V_As^0 (site 4 of 4) in Al5InAs6 (R3) (24-atom cell) was studied in MS1 (remark: doubtful), where its total spin moment ms of the cell equals 1.001 μ_B.